compound  symmetry  system  method  remark  result
Ta<sub>4</sub>Mo<sub>3</sub>  I4/mmm  uniaxial strain ∥ [100]: +2%, transverse dimensions constant  GGA-PBEsol  -  589 nm reflectivity 56.45 %; index of refraction at 589 nm 3.501; k at 589 nm 3.450; index of refraction at 193 nm 1.002; k at 193 nm 3.028
ordered PbS<sub>0.5</sub>Se<sub>0.25</sub>Te<sub>0.25</sub>  R3m  -  PET-OMat-S (machine-learned potential)  -  average volume per atom 29.7 Å³ per atom
Y<sub>2</sub>NBi  P4/nmm  -  HSE  doubtful: it includes the strain energy of another functional's geometry  heat of formation -1.49 eV/atom
V<sub>2</sub>Al<sub>5</sub>Fe  Cmmm  2.5 GPa  GGA-PBEsol  -  density of states within about 0.2 eV of the Fermi energy 0.672 states/eV per atom; spin polarization near E<sub>F</sub> -6.22 %; largest local magnetic moment (spin contribution) 2.436 Bohr magnetons